Calculated properties

At the r²SCAN+rVV10 level, the band of the rock of CH3 bonded to C (mixed with the rock of CH2 bonded to C and O; the highest in wavenumber of 3 such; 3 modes per cell) at the reacting site after the step O-H* + Hf(OEt)4 → O-Hf(OEt)3* + EtOH on α-cristobalite SiO2(101) with 4.9 single silanols per nm² (1.6 nm² cell) (remark: not checked against measurements; the product may have lower forms) shows an I_IR per cell (E ⊥ surface) of 16 km/mol.

At the r²SCAN-D4//ωB97X-D3(BJ) level, gaseous MoCl4(NCMe) (name: (acetonitrile)tetrachloromolybdenum) (remark: not checked against measurements; the ion may have a lower form) shows an electron affinity (adiabatic) of 2.26 eV.

At the r²SCAN ΔSCF on r²SCAN+rVV10 geometries level, a C atom (bonded to H, 2 C and Ru; one of 6 alike) of intact adsorbed Ru(EtCp)2 on bare Cu2O(111) (coverage 0.81 per nm²) (remark: its lab check passed, but had no case like this; another termination may be more stable; the surface is metastable, as it has a lower form) shows a C 1s core-level binding energy (CLBE, from the surface's pre-adsorption vacuum level, aligned to one measured peak) of 289.99 eV.

According to RPBE//r²SCAN+rVV10, the reaction NH2(surface) + 1/2 Cl2(g) → Cl(surface) + 1/2 N2(g) + H2(g) on GaN(0001) with 75% of the surface Ga atoms terminated by NH₂ and 25% by NH₃, after replacement of 1.0 NH₂/nm² with Cl (1.05 nm² cell) (remark: not checked against measurements; the polar slab has an unscreened field) has a mean reaction energy between zero coverage and this coverage of -1.36 eV.

At the r²SCAN level, Mn dopant on the Si lattice site at the Shockley partial with 90° between its line and Burgers vector in elemental silicon (Si) in Fd-3m (Burgers vector 1/6⟨112⟩, line along ⟨110⟩, glide plane (111), core structure: glide set, with the single-period reconstruction, one defect per 15.4 Å of line) (remark: not checked against measurements) shows a charge transition level ε(0/-1) at the dislocation core, relative to the bulk VBM of 0.48 eV, a charge transition level ε(+1/0) in the bulk, relative to the VBM of 0.17 eV and a charge transition level ε(0/-1) in the bulk, relative to the VBM of 0.51 eV.

At the r²SCAN level, an O atom (bonded to 1 In and 3 Ga; 2.86 Å from the defect) at an O vacancy holding two H (charge 0; as two H on metals; the missing O was bonded to 1 In, 2 Ga and 1 Zn; nearest metals Ga at 2.0 Å, Ga at 2.2 Å, In at 2.3 Å, Zn at 2.8 Å and Ga at 3.4 Å) in amorphous indium gallium zinc oxide with an atomic ratio of In:Ga:Zn = 2:3:1 (remark: not checked against measurements; a learned potential made the glass; with the core hole its sign may differ) shows an initial-state contribution to the O 1s binding energy shift from the average over O atoms in the defect-free film of 0.14 eV and an initial-state chemical shift of the O 1s XPS binding energy from the same atom's defect-free value of -0.17 eV.

According to r²SCAN on HSE06 geometries, an Au_Ga center in indium gallium zinc oxide (InGaZnO₄) in P2/m (Ga and Zn ordered in rows, charge -1, spin 1/2, about Cs symmetry, nucleus: O with 1 Au at 2.07 Å and 3 In at 2.17 to 2.21 Å, 2.07 Å from the atom with the most spin) (remark: in a test radical the isotropic part was over 25% off the all-electron value) has an a_iso(¹⁷O) of -39.3 MHz and an anisotropic ¹⁷O hyperfine coupling constant b (A∥ = a + 2b) of -12.4 MHz.

At the r²SCAN on HSE06 geometries level, Te on P's site next to a vacancy of Ga in zinc-blende GaP in F-43m (charge -1, spin 1/2, about Cs symmetry) shows a total spin population on the Ga atoms of 0.07 electrons, a total spin population on the P atoms of 0.92 electrons and a total spin population on the Te atoms of 0.01 electrons.